{"formula": "WGe₂", "sg": "P6₂22, hexagonal", "xc": "SG4", "heat of formation [eV per atom]": -0.02}
{"formula": "Ti2MoS5Se", "sg": "Cm", "xc": "SCAN+rVV10", "heat of formation [eV per atom]": -1.17}